- wurtzite aluminium nitride, scandium–hafnium defect pair (Sc$_{\mathrm{Al}}$–Hf$_{\mathrm{Al}}$), charge 0, spin 1/2, about C1 symmetry, nucleus: N with 2 Al at 1.83 to 1.85 Å, 1 Hf at 2.02 Å and 1 Sc at 2.07 Å, 2.07 Å from the atom with the most spin: DD-PBE0 on HSE06 geometries isotropic ¹⁴N hyperfine coupling a 0.17 MHz, axial ¹⁴N hyperfine coupling b (A∥ = a + 2b) 1.80 MHz, quadrupole coupling eQVzz/h of ¹⁴N 0.95 MHz, net spin on the atom (in its Voronoi cell) 0.049 electrons
- wurtzite gallium mononitride, sulfur–iron defect pair (S$_{\mathrm{N}}$–Fe$_{\mathrm{Ga}}$), charge 0, spin 2, about Cs symmetry, nucleus: N with 4 Ga at 1.96 to 1.97 Å, 2.8 Å from the atom with the most spin: DD-PBE0 on HSE06 geometries isotropic ¹⁴N hyperfine coupling a 3.31 MHz, axial ¹⁴N hyperfine coupling b (A∥ = a + 2b) 0.44 MHz, quadrupole coupling eQVzz/h of ¹⁴N 0.15 MHz, net spin on the atom (in its Voronoi cell) 0.028 electrons